Simulation summary

Within r²SCAN, bulk GaSb (F-43m) in which 3.12% of the gallium sites are occupied by thallium (impurity density 5.5×10²⁰ cm⁻³) (neutral dopant in a periodic supercell, lattice parameters fixed at undoped r2SCAN+rVV10 values, -43m site symmetry) (remark: not checked against measurements) is found to have a mean nearest-neighbour distance of thallium of 2.803 Å, a distance of Tl from the ideal lattice position of 0.00 Å and a mean bond distance between the atom to be replaced and its first neighbours in the perfect host crystal of 2.643 Å.